First-principles data

With r²SCAN+rVV10 with HSE06 band edges, we obtain for F-43m DyNiSb(110) on I-42d CuGaSe2(110) (remark: 4f levels left out) a VBO (film relative to the substrate) of 0.533 eV and a CBO (film relative to the substrate) of -0.399 eV.
With r²SCAN+rVV10 with HSE06 band edges, we obtain for the GaN(111)A (F-43m)/AgCd2GaS4(110) (Pmn21) interface a VBO (film relative to the substrate) of -0.0268 eV and a CBO (film relative to the substrate) of 0.751 eV.